Calculated properties

Task: estimate the DFT-HSE06 result for a (100) surface slab of Fe4Ni5 (approx. thickness: 11 Å, orientation: {110} (parent cubic basis), substitution: Mn for outermost Fe).
Answer: calculated band-gap energy 0.00 eV

Q: What does DFT-PBEsol give for CaZn (R-3m)?
A: The calculated band-gap energy is 0.00 eV.

Q: What does DFT-HSE06 give for a (001)-oriented NaRhF6 surface (#225) (12.5 Å thick layer) (remark: doubtful)?
A: The calculated band-gap energy is 1.37 eV.

Q: What does DFT-PBEsol give for a (11-20)-oriented LuPtP surface (#187) (4.1 Å thick layer)?
A: The calculated band-gap energy is 0.00 eV.

Q: What does DFT-PBEsol give for Sb3As5Te6 (#6) (remark: doubtful: it relaxed to a cell whose proportions differ from the given one's by over 8%)?
A: The calculated band-gap energy is 0.00 eV.

Task: estimate the HSE06+D3(BJ) result for a free-standing 2D crystal of CuRuBr6 (#12) (thickness 1 layer).
Answer: calculated band-gap energy 1.16 eV

Q: What does DFT-HSE06 give for a (11-20)-oriented BaCu2Si surface (#194) (10.3 Å thick layer)?
A: The calculated band-gap energy is 0.00 eV.

Task: estimate the DFT-HSE06 result for a (11-20)-oriented CaLaPd4Ga2 surface (#187) (6.5 Å thick layer).
Answer: calculated band-gap energy 0.00 eV

Q: What does DFT-HSE06 give for Ti2OsRu3Si2 (#224)?
A: The calculated band-gap energy is 0.78 eV.

Q: What does DFT-HSE06 give for a (110)-oriented AgCu3 surface (#123) (9.5 Å thick layer)?
A: The calculated band-gap energy is 0.00 eV.

Task: estimate the DFT-r2SCAN result for the (100) surface of LaRhPdP2 (P4/nmm) (8.4 Å film).
Answer: calculated band-gap energy 0.00 eV

Task: estimate the DFT-HSE06 result for ordered AlAs0.8Sb0.2 (#12).
Answer: calculated band-gap energy 0.00 eV